We ran r2SCAN on CrNi6In (space group #123) and found that its volume is 11.8 Å³ per atom.